Formula; Symmetry; Case; Method; Remark; ¹⁴N A-tensor eigenvalue of smallest magnitude [MHz]; ¹⁴N HFC principal value Aii (second largest in magnitude) [MHz]; Largest-magnitude principal value of the ¹⁴N hyperfine tensor [MHz]; Core polarisation term of the ¹⁴N isotropic HFCC [MHz]
BN; F-43m; O on N's site next to interstitial H, charge +1, spin 1/2, about C3v symmetry, nucleus: N with 4 B at 1.51 to 1.57 Å, 2.05 Å from the atom with the most spin, mean of 3 alike; DFT-HSE06; this charge is never the stable one; -0.25; -0.44; 8.00; -1.92
wurtzite AlN; P63mc; K on Al's site, charge -1, spin 1/2, about Cs symmetry, nucleus: N with 3 Al at 1.88 to 1.91 Å and 1 K at 2.29 Å, with the most spin; DFT-HSE06; -; -13.5; -13.5; 100; -37.8
Si2N2O; Cmc21; Al on Si's site next to B on Si's site, charge +1, spin 3/2, about C1 symmetry, nucleus: N with 1 B at 1.66 Å and 2 Si at 1.81 to 1.82 Å, 2.58 Å from the atom with the most spin; DFT-HSE06; -; -0.91; -1.87; 35.3; -12.6
β-Si3N4; -; Ge-Hf pair (GeSi–HfSi), charge -1, spin 1/2, about C1 symmetry, nucleus: N with 3 Si at 1.72 to 1.76 Å, 3.18 Å from the atom with the most spin; DFT-HSE06; this charge is never the stable one; 32.2; 32.4; 37.7; -0.97